Task: estimate the HSE06 on r2SCAN geometries result for Si_i at the 90° C-core Shockley partial in the basal plane of silicon carbide (SiC) in P63mc, No. 186 (4H polytype, Burgers vector 1/3⟨1-100⟩, line along ⟨11-20⟩, glide plane (0001), core structure: glide set, with the single-period reconstruction, one defect per 12.3 Å of line) (remark: not checked against measurements).
Answer: lowest-formation-energy charge state in the dislocation core, EF at midgap 0.00 e, thermodynamically stable defect charge state in bulk, midgap Fermi level 2 e, ε(+1/0) − E_VBM,bulk at the core 1.43 eV, charge transition level ε(+3/+2) in the bulk, relative to the VBM 0.87 eV and charge transition level ε(+2/0) in the bulk, relative to the VBM 2.17 eV